DFT results

non-crystalline SiO₂, one H2 molecule, passing through a ring of 7 Si and 7 O at one periodic cell's bottleneck, centred 2.05 Å from the nearest atom of the undisturbed structure, closest contact 2.40 Å between H of the gas and O of the glass by rev-vdW-DF2 on r2SCAN+rVV10 geometries (remark: not checked against measurements; a learned potential made the glass) => ETS − E_gas for permeation (TS: highest point of the easiest path through the glass, gas: free-gas reference state) 0.32 eV, Ea for diffusion (highest transition state on the easiest route through the glass vs. the most stable site) 0.45 eV